Computed values

Within DFT-LDA, lead incorporated on the bismuth sublattice (PbBi) in PtPdAuBi (F-43m) (1 of 8 replaced) (remark: doubtful) is found to have a density of states within about 0.4 eV of the Fermi level of 0.430 states/eV per atom.
A neutral Ti vacancy in HfTi2Si2 (P4/mbm) (30-atom cell) was studied in DFT (PBEsol), where its density of states within about 0.4 eV of the Fermi level equals 0.731 states/eV per atom.
indium(I) selenide (P6_3/mmc) was studied in HSE12s, where its density of states within about 0.4 eV of the Fermi level equals 0.259 states/eV per atom.
Within r2SCAN+rVV10, ScCo4Sn2Ge4 (I-42m) is found to have a density of states within about 0.4 eV of the Fermi level of 0.484 states/eV per atom.